Calculated properties

* hydrogen-terminated AlN(000-1) surface, reaction Ga(CH3)3(g) + H* → Ga(CH3)2* + CH4(g) (exchange with a surface group; the molecule's C atom bonds to the surface group's H atom, and the rest of the molecule stays on the surface) at a surface N atom, H on 3 of every 4 surface atoms, 1.00 nm² slab cell: HSE06-D3(BJ)//r2SCAN+rVV10 (remark: not checked against measurements; includes a rearrangement after desorption) desorption energy of the gaseous product -0.09 eV
* gas-phase reaction Hf(CH3O)(MeCp)2(CH3) + C6H5OH → Hf(OC6H5)(CH3O)(MeCp)2 + CH4, second reactant: a molecular model of a phenolic hydroxyl; surface modeled: an oxidised carbon mask, or a resist: PBE0-D3(BJ)//ωB97X-D3(BJ) (remark: not checked against measurements) activation enthalpy at 298 K (from separated reactants, singlet path) 25.1 kJ/mol
* reaction Al(CH3CH(CH2)CH3)(Cp)* → Al(Cp)* + CH3CH(CH2)CH3* on Al-terminated θ-CuAl2(001): RPBE//rev-vdW-DF2 (remark: this method puts whole depositions too far uphill; a bond is so stretched that an adsorbate may be little more than its pieces) reaction energy (each species adsorbed separately) -0.45 eV
* surface reaction Al(N(CH3)2)Br2(ads) → AlBr2(ads) + N(CH3)2(ads) on the Al termination of Al3Ti(110): rev-vdW-DF2 (remark: this method puts whole depositions too far uphill) reaction energy (each species adsorbed separately) 0.25 eV
* reactant complex of the gas-phase reaction Mo(cyclo[CH2CHCHCHCHCHCH])(CO)2 + cyclo[NHSiH2NHSiH2] → MoH(cyclo[CH2CHCHCHCHCHCH])(cyclo[NSiH2NHSiH2])(CO)2, singlet; second reactant: a molecular model of a silazane ring of two Si; surface modeled: silicon nitride: PW6B95-D3(BJ)//ωB97X-D3(BJ) (remark: not checked against measurements; a structure keeps a stray imaginary mode) enthalpy at 298 K relative to the separated reactants -118.0 kJ/mol
* β-silicon nitride, N-site C (C(N)), charge 0, spin 1/2, on the N site with 3 Si at a mean 1.73 Å, about C3h symmetry, nucleus: Si with 3 N at 1.73 to 1.74 Å and 1 C at 1.81 Å, 1.81 Å from the atom with the most spin, mean of 3 alike: HSE (remark: the isotropic part lacks core polarization) principal ²⁹Si hyperfine value (smallest in size) 34.7 MHz, principal ²⁹Si hyperfine value (middle in size) 37.9 MHz, principal ²⁹Si hyperfine value (largest in size) 39.4 MHz
* Mo(OH)Cl4(a) + H(a) → MoCl4(a) + H2O(a) on Mo3Si(110) (Si-terminated): RPBE//rev-vdW-DF2 (remark: this method puts whole depositions too far uphill) reaction energy (each species adsorbed separately) 0.09 eV
* α-quartz silicon dioxide, F-H pair (F(O)–H(i)), charge -1, spin 1/2, about C1 symmetry, nucleus: O with 2 Si at 1.59 to 1.68 Å, 3.62 Å from the atom with the most spin: HSE (remark: this charge is never the stable one) principal ¹⁷O hyperfine value (smallest in size) -10.2 MHz, principal ¹⁷O hyperfine value (middle in size) -10.4 MHz, principal ¹⁷O hyperfine value (largest in size) -18.7 MHz, core-polarization part of the isotropic ¹⁷O hyperfine coupling 1.92 MHz
* hydroxylated bixbyite In2O3(111), with 3.4 bridging OH per nm², after replacing 3.4 OH per nm² by F, reaction OH(surface) + HF(g) → F(surface) + H2O(g), 1.78 nm² surface cell: r2SCAN+rVV10 (remark: not checked against measurements) mean reaction energy (from zero up to this coverage) -0.30 eV, mean reaction energy (from 2.3 per nm² up to this coverage) -0.18 eV
* bare monoclinic ZrO2(-111), reaction Zr(tfac)2* + Htfac(g) → Zr(tfac)3* + H* (on O) (tfac = trifluoroacetylacetonate) at a top Zr atom (originally bonded to 6 O), 1.33 nm² cell: r2SCAN+rVV10 (remark: not checked against measurements; a state may be metastable; crowded by its periodic images; the last uptake includes an O atom's return to its site) reaction energy of the ligand's uptake -0.35 eV
* amorphous HfO2 with 6.7 OH per nm², reaction O-H* + HfI4 → O-HfI3* + HI at a full inhibitor layer of ethanol (bound by EtOH + OH* → C2H5O* + H2O; 5.9 per nm²), 1.19 nm² cell, gas at 10 Pa: transition-state theory on rev-vdW-DF2//r2SCAN+rVV10 (remark: not checked against measurements; a lower path may exist; an unconfirmed saddle; one patch of a glass that a learned potential made; the separated products may be too high; with estimated vibrations) log10 of the net rate per site in s⁻¹, ignoring competing reactions (150 °C) -7.8, log10 of the net rate per site in s⁻¹, ignoring competing reactions (250 °C) -6.7, log10 of the net rate per site in s⁻¹, ignoring competing reactions (350 °C) -6.0
* Ga-vacancy defect near the interface of a pseudomorphically strained Al0.5Ga0.5N epilayer on GaN(0001), 6.0 Å into Al0.5Ga0.5N from interface 2, N-face GaN (000-1) / Al0.5Ga0.5N, 4-fold N coordination: TASK (remark: one site in one model; the defect moves or rebonds away from this site; a broken-symmetry spin state; the same calculation in HSE06 missed its lab check) effective correlation energy U (charge +2) -1.04 eV, effective correlation energy U (charge +1) 0.59 eV
* isolated system of one neutral silver atom and one neutral lead atom, lowest potential curve found, separated-atom asymptote set to zero: scalar-relativistic Hartree-Fock (remark: not checked against measurements; lacks spin-orbit coupling, which matters here) interaction energy (1.2 Å apart) 144.9 eV, interaction energy (1.3 Å apart) 94.32 eV, interaction energy (1.4 Å apart) 61.28 eV, interaction energy (1.5 Å apart) 39.89 eV, interaction energy (1.6 Å apart) 25.98 eV, interaction energy (1.8 Å apart) 10.92 eV
* gaseous NbBr3: PBE0-D3(BJ) shortest Nb-Br distance (centre to ligand) 2.407 Å, longest Nb-Br distance (centre to ligand) 2.426 Å, intrinsic atomic orbital charge on the central Nb 0.92 e, Bader charge on the central Nb 1.59 e
* C substituting for one Ru atom 3.9 Å beneath the stepped Ru(10-15) surface, C displaced from the lattice site after relaxation: rev-vdW-DF2 (remark: this method missed its lab check on pure metals) substitution energy (C taken from gaseous CH4 minus 2 H2, Ru returned to solid Ru) 4.28 eV
* amorphous oxide of In and Ga in the atomic ratio 1:2, Ga atom (neighbours O at 1.82, 1.87, 1.90 and 1.90 Å; nearest metal Ga at 2.99 Å; 5.39 Å from the defect) at an O vacancy holding one H (charge 0; as H on metal; the missing O was bonded to 1 In and 3 Ga; nearest metals Ga at 2.1 Å, In at 2.1 Å, Ga at 2.3 Å, Ga at 2.4 Å and Ga at 3.3 Å): LAK on r2SCAN geometries (remark: a learned potential made the glass; this form is never the stable one in HSE06) net s spin on the atom (in its PAW sphere) 0.004 electrons, net p spin on the atom (in its PAW sphere) 0.004 electrons, net d spin on the atom (in its PAW sphere) 0.001 electrons
* OH-terminated a-MoO3 (4.1 OH/nm²) as a model for molybdenum native oxide, Mo(CO)6 adsorbed, 1.46 nm² supercell: optB88-vdW//r2SCAN+rVV10 (remark: not checked against measurements; one patch of a glass that a learned potential made) molecular adsorption energy (negative if bound) -0.86 eV
* amorphous Al2O3 with 7.2 OH per nm², reaction C6H5FN* + H* → FC6H4NH2 at a full inhibitor layer of FC6H4NH2 (bound by FC6H4NH2 + OH* → C6H5NF* + H2O; 3.6 per nm²), 1.11 nm² cell: r2SCAN+rVV10 (remark: one patch of a glass that a learned potential made; the slab has a lower form) H-N distance at the transition state (a bond that the reaction forms) 1.40 Å, O-H distance at the transition state (a bond that the reaction breaks) 1.24 Å, N-Al distance at the transition state (a bond that the reaction breaks) 1.99 Å, lower bound on the transition state's imaginary frequency 1177 cm-1, zero-point correction to the activation barrier -0.09 eV
* near-interface N-Si2 dangling bond in the Si3N4/Si(001) system, 0.0 Å into the Si from interface 2, total charge +1, reaction: among the atoms of N-H + H in a bond of the channel, a step that breaks Si-H and Si-H and forms Si-Si and N-H: HSE (remark: one path at one site in one model; the reactants have a lower arrangement; this method missed its lab check) reaction energy (final less initial state) -1.78 eV
* elementary step CH2C(O)CHCHCHCH* + O* → CH2C(O)CHCCHCH* + OH* on Rh(111): harmonic transition-state theory on r2SCAN+rVV10//rev-vdW-DF2 (remark: the same calculation in rev-vdW-DF2 missed its lab check on barriers; the slab's lower magnetic state isn't used) log10 of the forward rate constant in s⁻¹ (200 °C, per site at unit coverages) -1.5, log10 of the forward rate constant in s⁻¹ (300 °C, per site at unit coverages) 1.2, log10 of the forward rate constant in s⁻¹ (400 °C, per site at unit coverages) 3.1, log10 of the backward rate constant in s⁻¹ (300 °C, per site at unit coverages) 1.2
* diamond cubic silicon, B-Si pair (B(Si)–Si(i)), charge 0, spin 1/2, about Cs symmetry, nucleus: Si with 4 Si at 2.35 to 2.36 Å, 5.61 Å from the atom with the most spin, mean of 2 alike: r2SCAN on HSE06 geometries (remark: this charge is never the stable one) net spin on the atom (in its Voronoi cell) 0.021 electrons
* transition state of the gas-phase reaction Si(OCH3)3(CH2CH2CH3) + SiH3NHSiH3 → Si(OCH3)2(N(SiH3)2)(CH2CH2CH3) + CH3OH, singlet path; second reactant: a molecular model of an imide bridge; surface modeled: silicon nitride: ωB97X-D3(BJ) Si-O distance (breaking bond) 1.82 Å, Si-O Mayer bond order (breaking bond) 0.75, H-N distance (breaking bond) 1.45 Å, H-N Mayer bond order (breaking bond) 0.28, Si-N distance (forming bond) 1.99 Å, Si-N Mayer bond order (forming bond) 0.71
* one Al atom on free-standing pristine monolayer h-BN, at 4% biaxial tension, where it lands: r2SCAN+rVV10 Bader charge of Al 0.39 e, Hirshfeld moment of Al 0.51 μB, net spin moment 1 μB, shortest Al-N distance 2.33 Å, shortest Al-B distance 2.53 Å
* bare Mo(110), reaction FC6H4NH2 → C6H5FN* + H* (by N-H scission), 1.12 nm² cell, gas at 10 Pa: transition-state theory on optB88-vdW//r2SCAN+rVV10 (remark: r2SCAN+rVV10 missed its lab check on sticking probabilities) log10 of the net rate per site in s⁻¹, ignoring competing reactions (150 °C) 4.1, log10 of the net rate per site in s⁻¹, ignoring competing reactions (250 °C) 4.3, log10 of the net rate per site in s⁻¹, ignoring competing reactions (350 °C) 4.3, log10 of the net rate per site in s⁻¹, ignoring competing reactions (450 °C) 4.3